DFT results

tetragonal MnIrPtAl (I-4m2)
functional: DFT (r2SCAN)
states at Fermi level with spin-orbit coupling: 0.20 per eV per atom
cohesive energy with spin-orbit coupling: 5.39 eV/atom

tetragonal HfCd (P4/nmm)
functional: DFT (r2SCAN)
mean Bader charge (Hf): 0.47 e
mean Bader charge (Cd): -0.40 e